Simulation summary

| Compound | Theory | Remark | Base-10 logarithm of the forward reaction rate constant in s⁻¹ at 200 °C | Base-10 logarithm of the forward reaction rate constant in s⁻¹ at 300 °C | Base-10 logarithm of the forward reaction rate constant in s⁻¹ at 400 °C | 300 °C reverse rate constant per site at unit coverages, log10(k/s⁻¹) |
|---|---|---|---|---|---|---|
| reaction Ru(cyclo[C(CHCH3)CHCHCHCH])(EtCp)* → Ru(EtCp)* + cyclo[C(CHCH3)CHCHCHCH]* on Ru(0001) | harmonic transition-state theory on optB88-vdW//rev-vdW-DF2 | the same calculation in rev-vdW-DF2 missed its lab check on barriers | 12.5 | 12.7 | 12.8 | 3.7 |
| fluorine transfer from adsorbed Al(CH3CH(CH2)CH3)F to the Al-terminated Al3Ti(110) surface leaving adsorbed Al(CH3CH(CH2)CH3) | harmonic transition-state theory on r²SCAN+rVV10//rev-vdW-DF2 | the same calculation in rev-vdW-DF2 missed its lab check on barriers | 6.6 | 7.7 | 8.5 | 11.5 |